Zn7S3Se4 (space group Imm2) | DFT (PBEsol) | hole mass (harmonic mean over directions) 0.302 m_e
cubic CaSiO3 perovskite (space group Pm-3m, no. 221), (001) in-plane biaxial strain of -2.25%, no out-of-plane cell relaxation | DFT (PBEsol) | hole mass (harmonic mean over directions) 0.865 m_e | energy relative to the unstrained cell 16.63 meV/atom | mean in-plane stress, positive in tension -13.87 GPa
LiBiO2 (space group P21/m, no. 11) | EV93 (remark: doubtful) | hole mass (harmonic mean over directions) 1.522 m_e
pyrochlore Lu2Pt2O7 | mBJ | hole mass (harmonic mean over directions) 1.787 m_e
Rb3MnO4 (space group I-42m, no. 121) | DFT (r2SCAN) (remark: doubtful) | hole mass (harmonic mean over directions) 4.341 m_e
Pb4Zn2N2AsP (space group Pm, no. 6) | DFT (r2SCAN) (remark: doubtful: the gap is so narrow that the bands may be inverted) | hole mass (harmonic mean over directions) 0.668 m_e
MgZnO2 (space group P3m1, no. 156), uniaxially strained by -1.5% along [11-20] | rSCAN (remark: doubtful) | hole mass (harmonic mean over directions) 0.878 m_e
LaSO (space group Cmce, no. 64), (010) biaxial strain, ε = -2.4% | PBEsol+D3(BJ) (remark: doubtful) | hole mass (harmonic mean over directions) 0.992 m_e